Computed values

We ran HSE06 on MnPd₂Pt (P4/mmm, #123) and found that its calculated band-gap energy is 0.00 eV.
We ran PBEsol+D3(BJ) on Cd₃MgSSe₃ (P3m1, #156) (biaxially strained by -3% in the (0001) plane) and found that its calculated band-gap energy is 0.81 eV.
We ran PBEsol on AsSSc₃Se (Imm2, #44) (-1.5% biaxial strain in (001), no Poisson relaxation) and found that its calculated band-gap energy is 0.00 eV.
When CaPb₂SrTe₄ (P2/m, #10) is calculated with HSE06, the calculated band-gap energy is 2.07 eV.